Simulation summary

[r2SCAN on r2SCAN+rVV10 geometries] clean TiN(100), surface Ti atom (bonded to 5 N, and to S of the adsorbate; level with the adsorbate-free surface's top heavy atom) beside intact adsorbed COS, surface concentration Γ = 0.86 nm⁻²: Bader atomic charge q(Ti) in the electronic ground state = 1.85 e, Bader atomic charge q(Ti) in the core-hole final state, hole charge counted = 1.47 e